Simulation summary

polar orthorhombic (Pca2_1) ZrO₂, La on 12.5% of cation sites, Ce on 6.25% of cation sites, compensating O vacancies on 3.12% of O sites, 0 GPa, Zr₂₆La₄Ce₂O₆₂ quasirandom supercell, single configuration, single domain, 1-axis on the long axis, 3-axis on the polarization vector as defined from cubic fluorite by r2SCAN+rVV10 (remark: not checked against measurements; the polar phase is strongly distorted) -> C44 70 GPa, C55 61 GPa, C66 79 GPa
HfO₂ (Pca2₁) doped with Si at 6.25% of the cation sublattice, single-domain (001) epitaxial film at +1% in-plane biaxial strain, single Hf₃₀Si₂O₆₄ SQS, 1 ∥ long axis, 3 ∥ polarization defined relative to the fluorite phase by r2SCAN+rVV10 (remark: not checked against measurements; the polar phase is strongly distorted) -> C44 83 GPa, C55 42 GPa, C66 85 GPa
Zn-substituted polar orthorhombic Hf₀.₅Zr₀.₅O₂ with Zn on 3.12% of cation sites and 1.56% of the O sites vacant to compensate it, single-domain (111) epitaxial film at -2% in-plane biaxial strain, single Zr₁₆Hf₁₅ZnO₆₃ SQS, 1 ∥ long axis, 3 ∥ polarization defined relative to the fluorite phase by GGA-PBEsol (remark: not checked against measurements) -> C44 81 GPa, C55 86 GPa, C66 121 GPa
polar orthorhombic (Pca21) HfO2, (011) film at -1% biaxial strain, single domain, axis 1 the long one and 3 along the polarization as counted from fluorite by DFT-LDA (remark: not checked against measurements) -> C44 97 GPa, C55 107 GPa, C66 151 GPa
polar o-Hf₀.₅Zr₀.₅O₂ co-doped with cation-site Nb (6.25%) and anion-site N (3.12%), 0 GPa, Hf₁₅Zr₁₅Nb₂O₆₂N₂ quasirandom supercell, single configuration, single domain, 1-axis on the long axis, 3-axis on the polarization vector as defined from cubic fluorite by HSE (remark: not checked against measurements) -> C44 93 GPa, C55 84 GPa, C66 124 GPa
Ce-doped o-HfO₂ (Pca2₁) at 6.25% of the cation sites, with the dopants layered in successive adjacent cation planes perpendicular to b, mechanically free, Hf₃₀Ce₂O₆₄ cell, monodomain, long axis as 1, polarization as 3, sign of P taken from the fluorite reference by r2SCAN+rVV10 (remark: not checked against measurements) -> C44 96 GPa, C55 95 GPa, C66 134 GPa
polar orthorhombic (Pca21) ZrO2, (001) film at +1% biaxial strain, single domain, axis 1 the long one and 3 along the polarization as counted from fluorite by DFT-LDA (remark: not checked against measurements) -> C44 85 GPa, C55 89 GPa, C66 122 GPa
polar orthorhombic (Pca21) HfO2 with Y on 12.5% of the cation sites and Ta on 12.5% of the cation sites, stress-free, one quasi-random Hf24Y4Ta4O64 cell, single domain, axis 1 the long one and 3 along the polarization as counted from fluorite by r²SCAN (remark: not checked against measurements) -> C44 90 GPa, C55 82 GPa, C66 125 GPa
O-deficient orthorhombic Pca2_1 Hf₀.₅Zr₀.₅O₂ with uncompensated vacancies on 3.12% of the O sites, single-domain (111) epitaxial film at 0% in-plane biaxial strain, single Hf₁₆Zr₁₆O₆₂ SQS, 1 ∥ long axis, 3 ∥ polarization defined relative to the fluorite phase by DFT-LDA (remark: not checked against measurements) -> C44 91 GPa, C55 98 GPa, C66 137 GPa
Hf₀.₅Zr₀.₅O₂ in the polar orthorhombic Pca2_1 structure doped with Si at 3.12% of cation sites and containing uncompensated O vacancies at 3.12% of O sites, 0 GPa, Zr₁₆Hf₁₅SiO₆₂ quasirandom supercell, single configuration, single domain, 1-axis on the long axis, 3-axis on the polarization vector as defined from cubic fluorite by r²SCAN (remark: not checked against measurements) -> C44 83 GPa, C55 84 GPa, C66 112 GPa
polar orthorhombic (Pca21) ZrO₂ with In on 3.12% of the cation sites and Nb on 3.12% of the cation sites, 0 GPa, Zr₃₀InNbO₆₄ quasirandom supercell, single configuration, single domain, 1-axis on the long axis, 3-axis on the polarization vector as defined from cubic fluorite by r²SCAN (remark: not checked against measurements) -> C44 84 GPa, C55 81 GPa, C66 118 GPa
HfO₂ (Pca2₁) doped with Sn at 6.25% of the cation sublattice, single-domain (111) epitaxial film at -2% in-plane biaxial strain, single Hf₃₀Sn₂O₆₄ SQS, 1 ∥ long axis, 3 ∥ polarization defined relative to the fluorite phase by r²SCAN (remark: not checked against measurements) -> C44 100 GPa, C55 101 GPa, C66 145 GPa
Sc-substituted polar orthorhombic ZrO₂ with Sc on 6.25% of cation sites and 1.56% of the O sites vacant to compensate it, single-domain (111) epitaxial film at -3% in-plane biaxial strain, single Zr₃₀Sc₂O₆₃ SQS, 1 ∥ long axis, 3 ∥ polarization defined relative to the fluorite phase by GGA-PBEsol (remark: not checked against measurements) -> C44 77 GPa, C55 84 GPa, C66 118 GPa
Hf₀.₅Zr₀.₅O₂ (Pca2₁) doped with Ge at 6.25% of the cation sublattice, single-domain (001) epitaxial film at +1% in-plane biaxial strain, single Hf₁₅Zr₁₅Ge₂O₆₄ SQS, 1 ∥ long axis, 3 ∥ polarization defined relative to the fluorite phase by GGA-PBEsol (remark: not checked against measurements) -> C44 78 GPa, C55 50 GPa, C66 92 GPa
Ca-substituted polar orthorhombic HfO₂ with Ca on 6.25% of cation sites and 3.12% of the O sites vacant to compensate it, single-domain (001) epitaxial film at +2% in-plane biaxial strain, single Hf₃₀Ca₂O₆₂ SQS, 1 ∥ long axis, 3 ∥ polarization defined relative to the fluorite phase by DFT-LDA (remark: not checked against measurements) -> C44 83 GPa, C55 72 GPa, C66 101 GPa
polar orthorhombic (Pca21) HfO2 with Gd on 6.25% of the cation sites, Sc on 6.25% of the cation sites and compensating vacancies on 3.12% of the O sites, stress-free, one quasi-random Hf28Gd2Sc2O62 cell, single domain, axis 1 the long one and 3 along the polarization as counted from fluorite by r²SCAN (remark: not checked against measurements) -> C44 82 GPa, C55 74 GPa, C66 108 GPa